Calculated properties

Compound; Symmetry; Theory; Specific heat at constant volume at 298 K [J/(g K)]
NdTaO4; P2/c; DFT (r2SCAN); 0.295